DFT results

We ran r2SCAN on a H–Al defect pair (H<sub>i</sub>–Al<sub>Ga</sub>) in GaN and found that its (+1/−1) defect level above the top of the valence band is 2.16 eV.

When a (10-10)-oriented surface of Mn5Si3-type Zr<sub>5</sub>Si<sub>3</sub> (ZrSi termination above Zr) is calculated with r2SCAN, the electron work function is 3.65 eV.

When O<sub>i</sub> diffusion in Cu is calculated with r2SCAN, the E<sub>mig</sub> for 3D diffusion is 0.59 eV.

We ran r2SCAN on a (1 1 0)-oriented surface of Ba<sub>3</sub>Ge<sub>5</sub> in Cmcm, No. 63 (Ge termination above Ba) and found that its azimuthally averaged tensile surface stress is 0.2 N/m.